With DFT-HSE06, we obtain for monoclinic GeSiO4 (Cm) (Cm configuration, 50% heteroatomic pairs) a theoretical band gap of 5.9 eV. With MS2, we obtain for monoclinic Li2ScBiS4 (C2/m) a formation energy from the elements of -1.4 eV/atom. Calculations on tetragonal Au2CdSnTe4 (I-42m) (at p = 1 GPa) with DFT-PBEsol yield an a-axis length of 6.370 angstrom, a c-axis length of 12.57 angstrom, a density ρ of 7.395 g cm⁻³, a mean nearest-neighbour distance of 2.715 angstrom and a ⟨d⟩ from the Au site to its 4 NNs of 2.683 angstrom. Calculations on cubic KBaHfNbO6 (F-43m) with HSE06@PBE yield a theoretical band gap of 4.3 eV. With PET-MAD-S 1.6 (machine-learned potential), we obtain for orthorhombic Zn2InN (Cmcm) a formation energy from the elements of 0.1 eV/atom. With DFT-PBEsol, we obtain for trigonal NaAsSeTe (P3m1) (in the unit cell of NaSbSeTe) a mean nearest-neighbour distance of 2.708 angstrom and a ⟨d⟩ from the As site to its 4 NNs of 2.814 angstrom. Calculations on Al2SeS (P-6m2) with PBE+D3 yield a harmonic mean of the directional hole effective masses of 0.518 m_0, a modulus of rigidity (Hill average) of 19.94 GPa, an E_VRH of 50.33 GPa, a single-crystal elastic constant C11 of 102.1 GPa and a single-crystal elastic constant C12 of 26.70 GPa. With PBE+U, we obtain for rhombohedral Eu5Mn2C6 (R-3m) an a-axis length of 5.787 angstrom and a c-axis length of 26.37 angstrom.